- a free-standing (100) film of 6 cation layers cut from polar orthorhombic (Pca21) Hf0.5Zr0.5O2, polar axis c, Hf and Zr in alternate planes, 1×2 cell, bare, doped with 2 Ga for Hf and 1 O vacancy per 51 Å² cell, dopants in the outermost cation layer at the face with the lower vacuum level before doping: r²SCAN on r²SCAN+rVV10 geometries (remark: the same calculation in r2SCAN+rVV10 missed its lab check; the doped film is only metastable; the doped film is only metastable with the dopants in the middle) segregation energy from the film's middle (negative if favorable) -1.270 eV per Ga